DFT results

According to revPBE, cubic Ba (Im-3m, no. 229) has a B0 of 7 GPa. In experiments on Ba (Im-3m), the bulk modulus is 9.8 GPa (298 K, compressibility).
At the DFT (PBEsol) level, SnSiO4 (Cmmm) (on the lattice of SnGeO4) shows a B0 of 159 GPa.
At the PET-OMat-S (machine-learned potential) level, ZrCuPb2 (P4/nmm) shows a B0 of 77 GPa.
At the PBE+rVV10L level, cubic Mn (Fm-3m, no. 225) (remark: doubtful) shows a B0 of 291 GPa. When Mn (α, I-43m) is measured, the bulk modulus is 120 GPa.
According to revPBE+D3(BJ), BaCaF4 (R-3m) has a B0 of 59 GPa.
At the PBE+D3(BJ) level, zinc-blende ZnS (F-43m) shows a B0 of 76 GPa. As measured, ZnS (F-43m) has a bulk modulus of 76.9 GPa (sphalerite).
According to DFT (PBEsol), hcp Mg (P6₃/mmc, no. 194) has a B0 of 38 GPa. When it is measured, the bulk modulus is 34 GPa (polycrystal, 298 K, approximate).
According to PET-OMat-S (machine-learned potential), hexagonal Cu₂SeTe (P-6m2, no. 187) has a B0 of 79 GPa.